First-principles data

amorphous InGaZnO4 of low density (5.53 g/cm³), O atom (bonded to 2 In, 1 Ga and 1 Zn; 3.00 Å from the defect) at interstitial H (charge +1; as a hydroxyl; nearest metals Ga at 2.4 Å, Ga at 2.6 Å, Zn at 2.6 Å, Zn at 2.9 Å and Ga at 3.0 Å) / r2SCAN (remark: such values missed their lab check; a learned potential made the glass) / quadrupole coupling C_Q of ¹⁷O -1.11 MHz / field-gradient asymmetry η 0.50
a-In2O3, O atom (bonded to 4 In; 3.15 Å from the defect) at an O vacancy holding two H (charge 0; as two H on metals; the missing O was bonded to 4 In; nearest metals In at 2.0 Å, In at 2.1 Å, In at 2.9 Å, In at 3.2 Å and In at 3.6 Å) / r2SCAN (remark: such values missed their lab check; a learned potential made the glass; the structure isn't a minimum in HSE06) / quadrupole coupling C_Q of ¹⁷O -1.45 MHz / field-gradient asymmetry η 0.29